DFT results

Formula; Space group; Case; Theory; Calculated widest gap near the Fermi level [eV]; Calculated gap between filled and empty levels [eV]; Net spin moment of the cell [μB]; Largest spin moment on one atom [μB]; expt.
SiO2; C2; N substituting for O (site 5 of 5), 12.5% N; HSE06@PBE; 3.884; 2.566; 1; 0.286; undoped SiO2 (hexagonal, P3121): band gap 8.9 eV (direct)